DFT results

O3 adsorbed on GaN(0001), with three Cl for every four top Ga atoms, coverage 0.95 per nm², reacted: 2 of its O on 1 Ga, Cl came loose from the slab, and in the surface 4 Ga-Cl bonds opened and 2 Ga-Cl bonds formed; ωB97M-V//r²SCAN+rVV10 (remark: not checked against measurements; the slab has an unscreened polarization field; other products may be lower); energy change on reactive adsorption of the gas-phase molecule (negative if exothermic) 0.13 eV
EtOH adsorbed on bare monoclinic ZrO2(001), coverage 0.93 per nm², reacted: split into C2H5O (on Zr) and H (on O), 1 O-H bond opened; ωB97M-V//r²SCAN+rVV10 (remark: the surface is metastable, as it has a lower form; other products may be lower); energy change on reactive adsorption of the gas-phase molecule (negative if exothermic) -2.82 eV